Simulation summary

ClOTi (Pmmn, No. 59), 2D form, 2 layers; r2SCAN+D3(BJ); mean density of states in a window of roughly ±0.2 eV centred on E$_F$ 0.506 states/eV per atom
AgCuNiSn (F$\bar{4}$3m, No. 216); MACE-MPA-0 (machine-learned potential); atomic volume 15 Å³/atom